Simulation summary

r²SCAN run on Al2SiO5(021) (Cmc21) finished: surface energy = 1.5 J/m²
r²SCAN+U run on Fe3AlO6(111) (Ia-3) finished: surface energy = 1.0 J/m²
r²SCAN run on Mg2NbN3(10-14) (R3c) finished: surface energy = 1.4 J/m²
r²SCAN run on Ti2VMn2C2 (I4/mmm), (110) surface finished: surface energy = 2.0 J/m²
r²SCAN+D4 run on Nb2WO5I6 (C2), (001) surface finished: surface energy = 0.2 J/m²
r²SCAN run on Nb2Mn3Be(20-21) (P63/mmc) finished: surface energy = 2.4 J/m²
r²SCAN run on Li6Tc3N6HF2(0001) (P63/mcm), another cut (remark: may be polar) finished: surface energy = 2.8 J/m²
r²SCAN run on FeRhIn6(110) (Pmn21) finished: surface energy = 0.9 J/m²
r²SCAN run on TiMo4Mn3(11-20) (R-3m) finished: surface energy = 2.3 J/m²
r²SCAN+rVV10 run on phosphonium bromide(111) (P4/nmm) finished: surface energy = 0.3 J/m²
r²SCAN run on germanium(11-2) (P21) finished: surface energy = 0.9 J/m² [experimental value: Ge (Fd-3m): surface energy 1.06 J/m² ({111} implied)]
r²SCAN run on Co2TiSi(121) (Pnma) (remark: perhaps lowered by a distortion) finished: surface energy = 2.2 J/m²
r²SCAN run on W5Si3 (I4/mcm), (211) surface finished: surface energy = 2.5 J/m²
r²SCAN+rVV10 run on NbFe2 (Fd-3m), (110) surface finished: surface energy = 3.0 J/m²
r²SCAN run on Y3GeO7(110) (C2221) (remark: may be polar) finished: surface energy = 0.8 J/m²
r²SCAN run on NiZnP2(0001) (P-3m1), no spin finished: surface energy = 0.6 J/m²
r²SCAN+U+rVV10 run on Cs4MnCl6 (P4/mnc), (221) surface (remark: perhaps lowered by a distortion) finished: surface energy = 0.2 J/m²
r²SCAN+rVV10 run on InGaSnGe2Te(001) (Pmma) finished: surface energy = 0.7 J/m²
r²SCAN run on Ti3Mo13(111) (Amm2) finished: surface energy = 2.9 J/m²
r²SCAN run on Mn3CrTe6(0001) (P-31c) finished: surface energy = 0.4 J/m²
r²SCAN run on Lu2CoRu3(01-12) (R-3m) finished: surface energy = 2.1 J/m²
r²SCAN+rVV10 run on S (Pnnm), (001) surface finished: surface energy = 0.1 J/m²
r²SCAN run on ordered Mn3Ge0.5Si0.5(001) (P4/mmm) finished: surface energy = 1.8 J/m²
r²SCAN run on L21 Fe2TiSb(210) finished: surface energy = 1.7 J/m²